Calculated properties

At the binary-encounter-Bethe (BEB) theory on G0W0 levels//ωB97X-D3(BJ) level, gaseous PtH (name: platinum monohydride) (remark: not checked against measurements) shows a Maxwellian-averaged ionization rate coefficient at an electron temperature of 2 eV of 5.6e-16 m³/s, a Maxwellian-averaged ionization rate coefficient at an electron temperature of 3 eV of 3.6e-15 m³/s, a Maxwellian-averaged ionization rate coefficient at an electron temperature of 5 eV of 1.8e-14 m³/s and a Maxwellian-averaged ionization rate coefficient at an electron temperature of 10 eV of 7.6e-14 m³/s.
At the binary-encounter-Bethe (BEB) theory on Hartree-Fock orbitals with an ωB97M-V threshold level, gaseous Zn(NEtMe) (name: (ethylmethylamido)zinc) (remark: not checked against measurements) shows a Maxwellian-averaged ionization rate coefficient at an electron temperature of 2 eV of 9.3e-16 m³/s and a Maxwellian-averaged ionization rate coefficient at an electron temperature of 3 eV of 5e-15 m³/s.
At the binary-encounter-Bethe (BEB) theory on G0W0 levels//ωB97X-D3(BJ) level, gaseous VS2 (name: vanadium disulfide) (remark: not checked against measurements) shows a Maxwellian-averaged ionization rate coefficient at an electron temperature of 2 eV of 7.3e-16 m³/s, a Maxwellian-averaged ionization rate coefficient at an electron temperature of 3 eV of 4.9e-15 m³/s, a Maxwellian-averaged ionization rate coefficient at an electron temperature of 5 eV of 2.6e-14 m³/s and a Maxwellian-averaged ionization rate coefficient at an electron temperature of 10 eV of 1.1e-13 m³/s.
At the binary-encounter-Bethe (BEB) theory on G0W0 levels//ωB97X-D3(BJ) level, gaseous YCl3(PMe3) (name: trichloro(trimethylphosphine)yttrium) (remark: not checked against measurements) shows a Maxwellian-averaged ionization rate coefficient at an electron temperature of 2 eV of 6.6e-16 m³/s, a Maxwellian-averaged ionization rate coefficient at an electron temperature of 3 eV of 5.9e-15 m³/s, a Maxwellian-averaged ionization rate coefficient at an electron temperature of 5 eV of 4e-14 m³/s and a Maxwellian-averaged ionization rate coefficient at an electron temperature of 10 eV of 2e-13 m³/s.
According to binary-encounter-Bethe (BEB) theory on G0W0 levels//ωB97X-D3(BJ), gaseous Mo(NtBu)Me (name: (tert-butylimido)(methyl)molybdenum) (remark: not checked against measurements) has a Maxwellian-averaged ionization rate coefficient at an electron temperature of 2 eV of 1.2e-15 m³/s, a Maxwellian-averaged ionization rate coefficient at an electron temperature of 3 eV of 7.4e-15 m³/s, a Maxwellian-averaged ionization rate coefficient at an electron temperature of 5 eV of 4e-14 m³/s and a Maxwellian-averaged ionization rate coefficient at an electron temperature of 10 eV of 1.8e-13 m³/s.
According to binary-encounter-Bethe (BEB) theory on G0W0 levels//ωB97X-D3(BJ), gaseous GeCl(NH2)3 (name: triaminochlorogermane) (remark: not checked against measurements) has a Maxwellian-averaged ionization rate coefficient at an electron temperature of 2 eV of 3.5e-16 m³/s, a Maxwellian-averaged ionization rate coefficient at an electron temperature of 3 eV of 3e-15 m³/s, a Maxwellian-averaged ionization rate coefficient at an electron temperature of 5 eV of 2e-14 m³/s and a Maxwellian-averaged ionization rate coefficient at an electron temperature of 10 eV of 1e-13 m³/s.
At the binary-encounter-Bethe (BEB) theory on G0W0 levels//ωB97X-D3(BJ) level, gaseous TeCl(NH2) (name: amidochlorotellurium) (remark: not checked against measurements) shows a Maxwellian-averaged ionization rate coefficient at an electron temperature of 2 eV of 6.5e-16 m³/s, a Maxwellian-averaged ionization rate coefficient at an electron temperature of 3 eV of 4.2e-15 m³/s, a Maxwellian-averaged ionization rate coefficient at an electron temperature of 5 eV of 2.2e-14 m³/s and a Maxwellian-averaged ionization rate coefficient at an electron temperature of 10 eV of 9.8e-14 m³/s.
According to binary-encounter-Bethe (BEB) theory on G0W0 levels//ωB97X-D3(BJ), gaseous AsO(OH) (name: hydroxooxoarsenic) (remark: not checked against measurements) has a Maxwellian-averaged ionization rate coefficient at an electron temperature of 2 eV of 1e-16 m³/s, a Maxwellian-averaged ionization rate coefficient at an electron temperature of 3 eV of 1e-15 m³/s, a Maxwellian-averaged ionization rate coefficient at an electron temperature of 5 eV of 7.6e-15 m³/s and a Maxwellian-averaged ionization rate coefficient at an electron temperature of 10 eV of 4.3e-14 m³/s.